Simulation summary

compound & symmetry & case & theory & remark & result & measured \\
\hline
CO8Si3 & C2/m & - & PBE & - & directional harmonic mean hole mass ⟨1/m_h*⟩⁻¹ 1.613 m_e & - \\
MgS3Se2Zn4 & R3m & -0.8% (0001) biaxial strain & vdW-DF-cx & - & directional harmonic mean hole mass ⟨1/m_h*⟩⁻¹ 0.369 m_e; strain energy per atom 0.958 meV atom⁻¹; average in-plane normal stress (+ tensile, − compressive) -0.877 GPa & - \\
CdO4Sn3 & - & atomically thin sheet, uniaxial strain ε_yy = +1%, y in-plane and ⊥ shortest lattice vector & PBEsol & doubtful & electron effective mass m* 2.38 m_e & - \\
Nb4TiCN4 & R3m & at 5 GPa & PBE & - & density of states N(E) averaged over approximately E_F ± 0.2 eV 0.447 states/eV per atom & - \\
Al4N3P & P-43m & - & PBE0 & doubtful: the step to a band edge, which was taken from another method's bands, may not hold here & theoretical E_g 1.2 eV & - \\
Cl4CuIn & C2/m & - & PBE+D3(BJ) & - & cell volume per atom 23 Å3/atom & - \\
TiNiSi2 & P4/mmm & +0.8% uniaxial strain along [001] & rSCAN & - & density of states N(E) averaged over approximately E_F ± 0.2 eV 0.455 states/eV per atom; ⟨v_F⟩ 4.516 10⁵ m/s & - \\
A-La2O3 & - & -2.4% (0001) biaxial strain & PBEsol & - & perpendicular strain ε_⊥ along the (0001) normal 3.106 % & - \\
C2NbSi & Pm & - & r²SCAN & - & density of states N(E) averaged over approximately E_F ± 0.4 eV 0.290 states/eV per atom & - \\
GeSi5 & P3m1 & +1.5% (0001) biaxial strain & PET-OMat-S (machine-learned potential) & - & cell volume per atom 21 Å3/atom & - \\
GaInO3 & R3c & +4.5% [0001] uniaxial strain & r²SCAN & - & electron effective mass m* 0.20 m_e & - \\
CdO2Pd & P4/mmm & - & MACE-MPA-0 (machine-learned potential) & - & compression modulus 148 GPa & - \\
Gd2O3 & P6/mmm & - & PBE & - & D_calc 6.073 g/cc; average distance from each atom to its closest neighbor 2.342 Å; cell length a 6.064 Å; c lattice constant 3.113 Å; mean distance between the gadolinium site and the 6 closest atoms 2.342 Å & Gd2O3 (Ia-3): density = 7.407 g/cm³ (291 K, pycnometry) \\
Mg3P2 & P-3m1 & +1% biaxial strain in (0001), no Poisson relaxation & PBE0@PBE & - & theoretical E_g 2.5 eV & unstrained Mg3P2 (Ia-3): band gap = 1.6 eV (approximate value) \\
Ga2InO6Sc & P-3m1 & - & MACE-MPA-0 (machine-learned potential) & - & compression modulus 166 GPa & - \\
Ge2PdSi2Zr & C2 & - & MACE-MPA-0 (machine-learned potential) & without LO-TO splitting & highest phonon wavenumber at q = 0 (without LO–TO splitting) 241 1/cm & - \\